H⁺ fragment ion production via e⁻ + CHClI → CClI + H⁺ + 2e⁻ in the gas phase by ωB97M-V//ωB97X-D3(BJ) (remark: not checked against measurements) => thermochemical threshold at 0 K 17.24 eV
rutile TiO2 with 2 Al_Ti and 1 V_O per 16-f.u. cell, lowest arrangement found, (101) film strained 50% of the way to the lattice of RuO2, space group P1, the ideal rutile cell's axes, single domain at 0 K and fixed strain by GGA-PBEsol (remark: the same calculation in r2SCAN+rVV10 missed its lab check; the rutile cell can't hold a distortion that may lower it; for one orientation of the dopants; seems to include a switch that may be irreversible; the cell is polar, so this may be a frozen ferroelectric's response; r2SCAN+rVV10 missed a lab check of how strain shifts anatase's soft mode; undoped rutile TiO2 comes out much too soft) => induced out-of-plane polarisation at a field of 1 MV/cm, in the softer sense 27.97 μC/cm2, dielectric energy storage density under 1 MV/cm perpendicular to the film for the softer field sign 5.21 J/cm³
InGaZnO4 quenched into the amorphous state at 270 K ps⁻¹, O atom (bonded to 3 Ga; 2.98 Å from the defect) at an O vacancy holding one H (charge -1; as H on metal; the missing O was bonded to 1 In, 1 Ga and 2 Zn; nearest metals Ga at 1.9 Å, In at 2.2 Å, Zn at 2.2 Å, Zn at 2.7 Å and Zn at 3.6 Å) by HSE06 on r2SCAN geometries (remark: such values missed their lab check; a learned potential made the glass; it may ionize in a larger cell; metals trap two of the electrons, and in HSE06 such forms are almost never as stable as charge +1) => C_Q(¹⁷O) 5.23 MHz
Si-doped InAs (F-43m, 6.6×10²⁰ cm⁻³, 3.7% of As sites substituted), without spin-orbit coupling, r2SCAN+rVV10 cell size and shape kept as before doping, periodically spaced neutral dopants by TASK on r2SCAN geometries (remark: not checked against measurements) => number of mobile holes per impurity atom 1
non-crystalline SiC hydrogenated to 42 at.% H (cell formula Si40C44H60), reaction Si-H + H2 → Si-H + H2 of one molecule with one Si-H bond, r(Si–H) = 1.5 Å, one bond selected for low E_product, attacked Si CN = 1 (H) + 3 (C), leaving H CN = 1 (Si) by r2SCAN+rVV10 (remark: barely checked against measurements; the glass is a bond-switching model; other bonds change too; probably about 0.2 eV too low, to judge by coupled cluster on molecules) => ΔE‡ (relative to the separated gas molecule and glass) 2.65 eV, activation energy Ea from the lowest-energy pre-reaction state at the bond 2.73 eV
4H-SiC in P63mc, interstitial Hf, in the lowest form on its migration path by r²SCAN (remark: a rival form or path lies close; not checked against measurements) => min eig(Pij), elastic dipole tensor, q = +4, EF − E_VBM = 0 (positive for expansion) 2.4 eV, elastic dipole P_mid (intermediate eigenvalue, positive for outward expansion of the crystal), charge +4, EF = VBM 38.6 eV, highest principal component of the elastic dipole tensor, P_max (charge state +4, Fermi level at the valence band maximum, positive for expansion of the host) 41.9 eV
amorphous gallium-zinc oxide (5:1 Ga:Zn), O atom (of a hydroxyl; neighbours Ga at 1.84 Å (which has 4 O), Ga at 1.89 Å (5 O); H at 1.044 Å; 1.04 Å from the defect) at interstitial H (charge +1; as a hydroxyl; nearest metals Ga at 2.3 Å, Ga at 2.4 Å, Zn at 2.4 Å, Ga at 2.7 Å and Ga at 2.8 Å) by LAK ΔSCF on r2SCAN geometries (remark: a learned potential made the glass; without the cell's charged background, about 0.2 eV higher per unit of positive charge) => EB(O 1s) − ⟨EB(O 1s, defect-free film)⟩ 1.03 eV
F/a-Al2O3 at 7.2 F atoms nm⁻², surface Al atom (bonded to F and 4 O, and to F of the adsorbate; 3.4 Å below the adsorbate-free surface's top heavy atom) beside reacted SiF4 (split into F3Si (on Al, F and O) and F (on Al)), coverage 0.90 × 10¹⁴ cm⁻² by r2SCAN ΔSCF on r2SCAN+rVV10 geometries (remark: its lab check passed, but had no case like this; one small patch, and a learned potential made the glass; the surface is metastable, as it has a lower form; other products may be lower) => aluminum 2p3/2 core-electron binding energy shift (ΔCEBE) from the same level in the substrate 0.47 eV, initial-state component of the Al 2p3/2 binding energy shift with respect to the substrate line 0.30 eV, Al 2p3/2 final-state shift vs. the substrate line 0.17 eV
layered hexagonal (held flat) AlN with Zn on 8.33% of the cation sites and V on 4.17% of the cation sites, stress-free, one quasi-random Al42Zn4V2N48 cell by r²SCAN (remark: not checked against measurements) => relative energy (wurtzite phase = 0) 223.0 meV per formula unit
amorphous indium-zinc oxide (1:1 In:Zn), O atom (bonded to 3 In and 1 Zn; 3.08 Å from the defect) at an O vacancy (charge 0; the missing O was bonded to 1 In and 3 Zn; nearest metals In at 1.5 Å, Zn at 1.7 Å, Zn at 2.4 Å, Zn at 2.4 Å and In at 3.4 Å) by HSE06 on r2SCAN geometries (remark: such values missed their lab check; a learned potential made the glass) => C_Q(¹⁷O) -0.82 MHz
polar orthorhombic (Pca21) Hf0.5Zr0.5O2 with Mg on 3.12% of the cation sites and compensating vacancies on 1.56% of the O sites, (111) film at 0% biaxial strain, one quasi-random Zr16Hf15MgO63 cell by r2SCAN+rVV10 => effective coordination number around Mg 5.5, d_mean(Mg), bond length 2.105 Å, effective coordination number around Hf 6.7, d_mean(Hf), bond length 2.129 Å, effective coordination number around Zr 6.7, d_mean(Zr), bond length 2.143 Å
the reaction AlH(EtCp)* → Al(EtCp)* + H* on Al/Ir-terminated IrAl(110) by harmonic transition-state theory on optB88-vdW//rev-vdW-DF2 (remark: the same calculation in rev-vdW-DF2 missed its lab check on barriers; DFT didn't follow the whole path) => log10(kf/s⁻¹) at 200 °C 6.0, log10(kf/s⁻¹) at 300 °C 7.2, log10(kf/s⁻¹) at 400 °C 8.0, log₁₀(k_−1/s⁻¹), reverse step, per site with θ = 1 for each reacting adsorbate, T = 300 °C -0.5
amorphous indium gallium zinc oxide with an atomic ratio of In:Ga:Zn = 1:1:2, Ga atom (bonded to 4 O at 1.81 to 1.88 Å), defect-free, melt-quenched sample 2 by r²SCAN (remark: such values missed their lab check; a learned potential made the glass) => nuclear quadrupole coupling constant C_Q of ⁷¹Ga -17.7 MHz, η (EFG) 0.32
vacant O site near the boundary between SiO2 and GaN(1-100), at a depth of 4.3 Å in amorphous SiO2 from interface 2, 2-fold coordinated by Si by HSE (remark: one site in one model) => net spin magnetic moment in charge state +2 0.00 μ_B, smallest Si-Si interatomic distance across the vacant site (charge state +2) 5.37 Å
dissociation of adsorbed NH2 into adsorbed NH and H on Ru(10-11) by harmonic transition-state theory on optB88-vdW//rev-vdW-DF2 (remark: the same calculation in rev-vdW-DF2 missed its lab check on barriers) => log10(kf/s⁻¹) at 200 °C 6.3, log10(kf/s⁻¹) at 300 °C 7.5, log10(kf/s⁻¹) at 400 °C 8.4, log₁₀(k_−1/s⁻¹), reverse step, per site with θ = 1 for each reacting adsorbate, T = 300 °C 1.6
the gas-phase dissociative electron attachment e⁻ + TaF(NH2) → Ta(NH2) + F⁻ by CCSD(T)//ωB97X-D3(BJ) (remark: not checked against measurements; a ground state's spin is unsure) => thermochemical threshold at 0 K 3.18 eV
reaction SiO* → O* + Si* on Si-terminated hexagonal MoSi2(10-11) by harmonic transition-state theory on rev-vdW-DF2 (remark: this method missed its lab check on barriers) => log10(kf/s⁻¹) at 200 °C 7.8, log10(kf/s⁻¹) at 300 °C 8.7, log10(kf/s⁻¹) at 400 °C 9.3, log₁₀(k_−1/s⁻¹), reverse step, per site with θ = 1 for each reacting adsorbate, T = 300 °C 6.9, log10 of the reactive sticking coefficient at 300 °C 0.0
amorphous SiO2 with 4.1 × 10¹⁴ Si-CH3 groups/cm², etch step (*O)2Si(CH3)2 + HF(g) → (*O)2SiF(CH3) + CH4(g) (HF replacing CH3), fourfold-coordinated Si, initially 1.64/1.65 Å from its O neighbors and 1.84/1.85 Å from its C neighbors, 1.84 Å bond dissociates, 1.45 nm² simulation cell by RPBE//r2SCAN+rVV10 (remark: r2SCAN+rVV10 missed its lab check on barriers; may include the release of crowding strain; one patch of a glass that a learned potential made; one site of one small amorphous model) => reaction barrier measured from the adsorbed initial state 2.00 eV, transition-state energy relative to the separated reactants 1.82 eV, backward activation energy Ea,b (adsorbed products as reference) 4.32 eV
Pca2_1 Hf0.5Zr0.5O2:(La,Al) with 6.25% La and 6.25% Al on the cation sublattice and 3.12% charge-compensating V_O on the O sublattice, stress-free, Hf14Zr14La2Al2O62 SQS supercell, one configuration by r²SCAN (remark: not checked against measurements; the polar phase is strongly distorted) => average high-frequency dielectric constant ε∞ 4.70
gas-phase reaction TaCl5 + SiH4 → TaHCl4 + SiH3Cl by transition-state theory on r2SCAN-D4//PBE0-D3(BJ) (remark: not checked against measurements) => log10 of the pseudo-first-order rate constant in s⁻¹ at 100 Pa of co-reactant and 200 °C -5.3, log10 of the pseudo-first-order rate constant in s⁻¹ at 100 Pa of co-reactant and 300 °C -3.8, log10 of the pseudo-first-order rate constant in s⁻¹ at 100 Pa of co-reactant and 400 °C -2.8
β-Si3N4(0001) surface terminated with 6.0 OH nm⁻² and 6.0 NH nm⁻², reaction Ru(tmm)(CO)3 → Ru(tmm)(CO)2* + CO (Ru(tmm)(CO)3 = tricarbonyl(trimethylenemethane)ruthenium) at a full inhibitor layer of bis(dimethylamino)dimethylsilane (bound by SiMe2(NMe2)2 + H* → SiC4H12N* + C2H7N; 2.0 per nm²), less one molecule per cell,, surface cell area 1.50 nm², p = 10 Pa by transition-state theory on optB88-vdW//r2SCAN+rVV10 (remark: not checked against measurements; the reference layer relaxed to a lower form; the slab has a lower form; with estimated vibrations) => Arrhenius activation energy of the reaction from the adsorbed state at 250 °C 1.58 eV, base-10 logarithm of the unimolecular rate constant from the adsorbed state in s⁻¹ at 250 °C -1.5, log10 of the backward rate constant (s⁻¹) at 250 °C 10.9, log10 γ (γ = reaction probability per collision) at 250 °C -11.3
BaCu8As4 in I4/m, r2SCAN structure by r²SCAN => ρλ along the a axis at constant λ 37.9 ×10⁻¹⁶ Ω m², ρλ along the c axis at constant λ 12.6 ×10⁻¹⁶ Ω m², product of bulk resistivity and electron mean free path ρ0λ (constant λ, conductivity averaged over directions) 22.8 ×10⁻¹⁶ Ω m²
ordered Ga0.25Al0.75P in P-43m, No. 215, Bi substituting for P, chemically ordered alloy by HSE => free-to-bound emission linewidth at 300 K (electron capture in charge state +1) 0.33 eV
HfO2 in Pca21, vacancy of Hf, charge -3, spin 1/2, about C1 symmetry, nucleus: O with 4 Hf at 2.16 to 2.27 Å and 1 O at 2.20 Å, 2.2 Å from the atom with the most spin by HSE (remark: this charge is never the stable one; the electron may be partly the host's own) => Fermi contact hyperfine coupling a_iso of ¹⁷O -53.8 MHz, A_dip(¹⁷O) (A∥ = A_iso + 2A_dip) -29.7 MHz, e²qQ/h for ¹⁷O -2.37 MHz, quadrupole asymmetry parameter 0.65, spin density integrated over the atom's Voronoi cell 0.173 electrons, s-projected spin magnetization within the atom's PAW sphere 0.008 electrons
gaseous BCl2(thf), name: dichloro(tetrahydrofuran)boron by ωB97M-V//ωB97X-D3(BJ) (remark: not checked against measurements) => adiabatic EA (anion rearranges during geometry optimization) 1.35 eV
W (110), bare, reaction Mo(CO)6 → Mo(CO)5* + CO* at a full inhibitor layer of hexanethiol (bound by HexSH → C6H13S* + ½ H2; 6.1 per nm²), 1.48 nm² of surface per supercell by r2SCAN+rVV10 (remark: not checked against measurements; other bonds change too; the inhibitors move aside, over an unknown barrier; the top may be a constrained point on the way into the layer) => transition-state energy relative to the separated reactants 2.44 eV, inhibitor-induced shift in transition-state energy (inhibited minus uninhibited surface, each at its best site) 8.04 eV
one Cu atom filling a monovacancy 3.0 Å beneath the Mo(100) surface by BEEF-vdW on rescaled rev-vdW-DF2 geometries (remark: the same calculation in rev-vdW-DF2 missed its lab check on pure metals) => substitution energy E_sub (Cu on the Mo site, elemental solid reference states) 1.06 eV, energy change on moving the impurity to this site from an equivalent site 4.6 Å below the surface -0.24 eV
gas-phase reaction Ru(EtCp)(dmpd) + Si(OH)(NH2)3 → Ru(OSi(NH2)3)(dmpd) + EtCpH, second reactant: a molecular model of a silanol on nitride; surface modeled: silicon nitride; EtCpH: 1-ethylcyclopentadiene, dmpd: 2,4-dimethylpentadienyl by transition-state theory with Eckart tunneling on r2SCAN-D4//ωB97X-D3(BJ) (remark: not checked against measurements; another of the model's groups binds in the highest saddle, which may lie too low; part of the path wasn't followed, so the barrier may be higher) => log10(k∞/cm³ molecule⁻¹ s⁻¹) at 100 °C -31.7, log10(k∞/cm³ molecule⁻¹ s⁻¹) at 200 °C -28.7, log10(k∞/cm³ molecule⁻¹ s⁻¹) at 300 °C -26.6, log10(k∞/cm³ molecule⁻¹ s⁻¹) at 400 °C -25.2
Si(100)-(2×1) surface made up of H–Si–Si–OH dimers with all OH groups on one side of the row, band of the rock of CH3 bonded to N (mixed with the rock of CH3 bonded to C; the lower in wavenumber of 2 such; 4 modes per cell) at the reacting site after the step O-H* + Hf(NEtMe)4 → O-Hf(NEtMe)3* + HNEtMe, computational cell 1.2 nm² in area by rev-vdW-DF2 (remark: the product may have lower forms) => intensity-weighted band centre (harmonic) 1099 1/cm
amorphous indium gallium zinc oxide with an atomic ratio of In:Ga:Zn = 3:1:2, In atom (bonded to 6 O; 2.62 Å from the defect) at interstitial H (charge +1; as a hydroxyl; nearest metals Zn at 2.3 Å, Zn at 2.4 Å, In at 2.6 Å, In at 2.6 Å and In at 2.8 Å) by r²SCAN (remark: such values missed their lab check, which had only other elements; a learned potential made the glass) => ¹¹⁵In NMR quadrupolar coupling parameter C_Q 238 MHz, η (EFG) 0.35
non-symmetric (-3 0 -1)/(5 -3 4) boundary between C11b WSi2 crystallites misoriented by 45° by PBEsol + SOC + Landauer transport (remark: the same calculation in r2SCAN missed its lab check on pure metals' clean boundaries; sensitive to the cell, as the crystal has few channels; a form of nearly equal energy has another resistance) => specific resistance 22.3 fΩ m², R̄ (incident from (-3 0 -1) grain) 75.0 %, R̄ (incident from (5 -3 4) grain) 76.4 %, Landauer–Büttiker conductance per unit area 0.03394 ×10¹⁵ S/m²
ferroelectric LiNbO3 in R3c, No. 161, Ta substituting for Nb, μi = μi(pure element) for every species by r2SCAN with HSE06 band edges (remark: not checked against measurements) => E_form (EF at midgap) -0.75 eV, q minimizing the formation energy E_f(q) at EF = Eg/2 above the VBM 0.00 e